DFT results

| formula | symmetry | case | functional | mean transverse strain [%] |
|---|---|---|---|---|
| HfNbS3Te | P3m1 | under uniaxial strain of +1.5% in the [1-100] direction | r2SCAN+rVV10 | -0.310 |
| AgK5O2Pd | P4/mmm | under uniaxial strain of +2% in the [001] direction | HSE06 | -0.331 |
| CGaTi2 | R3m | under uniaxial strain of +2% in the [1-100] direction | r2SCAN | -0.356 |
| Zr6In2N | P4/mmm | +1% uniaxial strain along [110] | r2SCAN | -0.374 |
| Pd5Zr3 | P4/mmm | under uniaxial strain of +2.25% in the [110] direction | r2SCAN | -0.568 |
| AgIn2Ni3Zr2 | P-4m2 | under uniaxial strain of +1.5% in the [001] direction | r2SCAN | -0.622 |
| Zr2Ni4GaSb | P-3m1 | +1% uniaxial strain along [1-100] | r2SCAN | -0.317 |
| Pd5SeY | P4/mmm | under uniaxial strain of -1.5% in the [001] direction | r2SCAN | 0.589 |
| Fe3MnNi12 | P4/mmm | under uniaxial strain of -0.5% in the [110] direction | PBEsol | 0.136 |
| SrNiCuSi | P63mc | +1.6% uniaxial strain along [11-20] | r2SCAN | -0.401 |
| α-molybdenum monoboride | - | under uniaxial strain of -4.5% in the [001] direction | r2SCAN | 1.227 |
| Cr2B (dichromium boride) | I4/mcm | under uniaxial strain of +1% in the [001] direction | r2SCAN | -0.280 |
| Pb3Se2SnTe2 | P4/mmm | under uniaxial strain of +1.5% in the [110] direction | r2SCAN | -0.101 |
| C11b AlCr2 | - | under uniaxial strain of +1% in the [001] direction | r2SCAN | -0.250 |
| BrCl5Cs2Ge | I4mm | under uniaxial strain of +3% in the [001] direction | HSE06 | -0.804 |
| PoBiBr | P3m1 | +3% uniaxial strain along [11-20] | HSE06+D3 | -0.868 |
| SiC | P3m1 | -2% uniaxial strain along [1-100] | HSE06 | 0.303 |
| Cd3Se4Te4Zn5 | R3m | under uniaxial strain of -2.25% in the [0001] direction | r2SCAN | 0.658 |
| Y2Cu4As5 | I4/mmm | +1.6% uniaxial strain along [110] | r2SCAN | -0.511 |
| NbMoSe4 | P-3m1 | -3% uniaxial strain along [11-20] | r2SCAN+D3(BJ) | 0.614 |
| Al3NiY3Zn2 | P-62m | under uniaxial strain of -2% in the [0001] direction | r2SCAN | 0.923 |
| layered hexagonal MgMoN2 | - | under uniaxial strain of +1% in the [11-20] direction | HSE06 | -0.193 |
| CNVW | P3m1 | under uniaxial strain of -0.8% in the [1-100] direction | r2SCAN | 0.204 |
| AlGa3N4 | P3m1 | under uniaxial strain of +0.8% in the [0001] direction | r2SCAN | -0.148 |
| Mn2FeCoC4 | I-4 | -2.4% uniaxial strain along [001] | PBEsol | 0.961 |
| Co2NbNiSi5 | P3m1 | under uniaxial strain of +0.5% in the [1-100] direction | r2SCAN | -0.145 |
| CdI2-type zirconium(IV) telluride | - | under uniaxial strain of +2% in the [11-20] direction | r2SCAN+D3(BJ) | -0.444 |
| Co5FePd | R3m | under uniaxial strain of -2.4% in the [11-20] direction | PBEsol | 0.742 |
| SrCd2As2 | P-3m1 | +1.6% uniaxial strain along [0001] | r2SCAN | -0.318 |
| BGaN2 | P-4m2 | under uniaxial strain of +1% in the [110] direction | HSE06 | -0.308 |
| CoHf3Ni2Si3 | P3m1 | under uniaxial strain of +4.5% in the [0001] direction | r2SCAN | -1.459 |
| Cu2PtSc2 | I4/mmm | under uniaxial strain of -0.8% in the [110] direction | r2SCAN | 0.215 |